Task: estimate the r2SCAN shifted to the HSE06 gap result for orthorhombic Sr3WN4 in Pmn2_1.
Answer: refractive index at 589 nm (along a) 2.31, refractive index at 589 nm (along b) 2.32 and refractive index at 589 nm (along c) 2.27

Q: What does DFT (r2SCAN) give for Nb14WPt in Cmmm?
A: The absorption of a small sphere in water (400 to 700 nm) is 12 μm²/μm³ and the absorption of a small sphere in water (700 to 1350 nm) is 3.4 μm²/μm³.

Q: What does DFT (r2SCAN) give for orthorhombic Mn5SiC in Cmcm?
A: The elastic constant (C44) is 85.0 GPa, the elastic constant (C55) is 116 GPa and the elastic constant (C66) is 119 GPa.

Q: What does r2SCAN+rVV10 give for tetragonal ZnIn2Bi in P4/mmm?
A: The electrons per atom (filled shells, Bi 6s) is 1.9, the band centre from the Fermi level (filled shells, Bi 6s) is -10.65 eV, the electrons per atom (filled shells, Bi 6p) is 3.0 and the band centre from the Fermi level (filled shells, Bi 6p) is -2.89 eV.

Q: What does r2SCAN+U+rVV10 give for monoclinic MgCrSnCl6 in Cc?
A: The electrons per atom (filled shells, Cr 3d) is 4.6, the band centre from the valence band top (filled shells, Cr 3d) is -2.00 eV, the electrons per atom (filled shells, Sn 5s) is 1.9, the band centre from the valence band top (filled shells, Sn 5s) is -5.60 eV, the electrons per atom (filled shells, Sn 5p) is 1.3 and the electrons per atom (filled shells, Cl 3p) is 5.6.

Q: What does r2SCAN+rVV10 give for monoclinic KC6HO4Cl2·2H2O in P2_1/c?
A: The field gradient Vzz (K) is -1.63 ×10²¹ V/m², the field gradient's asymmetry (K) is 0.67, the quadrupole coupling size (K) is 2.37 MHz and the highest NQR line (K) is 1.27 MHz.

Q: What does r2SCAN+rVV10 give for monoclinic RbV2PS10 in Pc?
A: The energy above hull is 0.0 meV/atom, the cohesive energy is 3.98 eV/atom and the density is 2.85 g/cm³.

Q: What does DFT (r2SCAN) give for hexagonal La2O2Se in P6_3/mmc?
A: The mean Bader basin volume (La) is 20.0 Å³, the mean Bader basin volume (O) is 15.6 Å³ and the mean Bader basin volume (Se) is 33.4 Å³.